Simulation summary

formula & symmetry & system & theory & bulk modulus [GPa] \\
\hline
Cr$_{2}$TaZrC$_{4}$ & P2/m, no. 10 & on the lattice of Cr2TaNbC4 & MACE-MPA-0 (machine-learned potential) & 320 \\